Computed values

The reaction Mo(PhEt)2 → MoC8H10* + C8H10* (Mo(PhEt)2 = bis(ethylbenzene)molybdenum) on bare Cu(111) (1.48 nm² cell) was studied in optB88-vdW//r2SCAN+rVV10 (remark: r2SCAN+rVV10 missed its lab check on barriers; a structure isn't fully relaxed; the path was followed in a higher electronic state; the saddle may be that of another motion), where its apparent barrier (transition state vs. separated reactants) equals 0.00 eV.

The reaction Ru(EtCp)2 → C14H17Ru* + H* (by C-H scission, with the H going to the surface's O; Ru(EtCp)2 = bis(ethylcyclopentadienyl)ruthenium) at a full inhibitor layer of butanethiol (bound by BuSH → C4H9S* + ½ H2; 5.7 per nm²), less one molecule per cell, on Ru(0001), with a quarter layer of O in hcp hollows (2×2) (1.76 nm² cell) was studied in optB88-vdW//r2SCAN+rVV10 (remark: not checked against measurements; from a constrained structure, not a true saddle; the inhibitors move aside, over an unknown barrier; the reference layer relaxed to a lower form), where its apparent barrier (transition state vs. separated reactants) equals 2.92 eV, its surface reaction barrier starting from the adsorbed state equals 3.73 eV and its inhibitor-induced shift in transition-state energy (inhibited minus uninhibited surface, each at its best site) equals 3.63 eV.